niobium impurity at the CSL Σ3 (112)[1-10] symmetric tilt boundary in face-centred cubic rhodium, ground-state solute position, one solute per 0.71 nm² of boundary by r2SCAN → shortest Nb-Rh distance from the solute 2.61 Å, Bader charge of the Nb solute 1.51 e, Voronoi volume of the Nb solute 15.2 Å³